Calculated properties

Calculations on V$_3$Cr$_2$Rh [P4/mmm] with DFT (r2SCAN) yield an average interband ε₂ between 800 and 2500 nm of 42.
Calculations on NbPdGe [Pnma] with DFT (r2SCAN) yield an average interband ε₂ between 800 and 2500 nm of 31.
With DFT (r2SCAN), we obtain for Ba2Au6InGa [C2/m] an average interband ε₂ between 800 and 2500 nm of 41.
Calculations on Cu$_2$Ag$_7$ [I4/mmm] with DFT (r2SCAN) yield an average interband ε₂ between 800 and 2500 nm of 6.2.